First-principles data

hexagonal Au2Ba in P6/mmm
functional: PBE+D3(BJ)
mean magnitude of the group velocity on the Fermi surface: 6.890 10⁵ m/s